Calculated properties

Compound & Symmetry & Case & Functional & Result \\
\hline
NiCu$_{2}$Al & I$\bar{4}$m2 & (100)-oriented surface, film thickness 5.4 Å & DFT-LDA & work function Φ 4.59 eV \\
WPt$_{5}$ & R32 & (10$\bar{1}$0)-oriented surface, film thickness 8.3 Å & r2SCAN meta-GGA & surface energy 2.18 J/m^2 \\
MnSe & Pmm2 & chromium substituting for manganese (7-fold site), 1 in every 12 substituted & GGA-PBEsol & energy of substitution 0.23 eV \\
CoAl$_{11}$ & P$\bar{3}$m1 & neutral missing aluminum atom (site 4 of 6), 48-site supercell, μ_Co at the Co-rich limit & GGA-PBEsol & energy of formation 0.63 eV \\
CsRbAg6S4 & C2/m & - & GGA-PBEsol & cell volume per atom 29.1 Å^3/atom \\
CaTi$_{2}$O$_{4}$ & Cmcm & chromium substituting for calcium, 1 in every 6 substituted & r2SCAN meta-GGA & spin polarization near the Fermi level -6.66 %; total spin magnetic moment of the cell 2.171 μ_B; largest single-site spin moment (m$_{max}$) 2.886 μ_B \\
ScTaCo$_{2}$Bi$_{2}$ & Pmn2$_{1}$ & - & SevenNet-0 (machine-learned potential) & lowest optical-branch frequency at the BZ center (negative for an imaginary mode) 51.53 cm-1 \\
GaAl$_{4}$N$_{2}$P$_{3}$ & I$\bar{4}$m2 & (100)-oriented surface, film thickness 3.6 Å & r2SCAN meta-GGA & average nearest-neighbor distance ⟨d$_{NN}$⟩ 2.007 Å; slab thickness d between the centres of the outermost atoms 7.356 Å; minimum distance between any two atoms 1.805 Å \\